Calculated properties

| Compound | Symmetry | Method | Formation energy [eV per atom] |
|---|---|---|---|
| HfWN<sub>2</sub> | P-3m1 | SevenNet-0 (machine-learned potential) | -0.87 |